Calculated properties

With BEEF-vdW, we obtain for a (10-10)-cut slab of Mn2Ge (~14 Å thick, outermost Mn replaced by Ti) an electron work function of 4.04 eV. Calculations on neutral V(Ba) in BaMgS2O8 [R-3, No. 148] (supercell size: 48 atoms, reference: pure elements) with r²SCAN yield a defect formation energy of 12.02 eV. Calculations on IrCo3Ag3Cu [P-4m2, No. 115] with DFT-LDA yield a DOS within ~0.4 eV of EF of 1.100 states/eV per atom, a spin polarization near EF of -58.23 % and a largest local magnetic moment (spin contribution) of 1.710 Bohr magnetons. With MS-B86bl, we obtain for Fe substituting for V in CV2 [P-3m1] (1 in 18) a DOS within ~0.4 eV of EF of 0.575 states/eV per atom.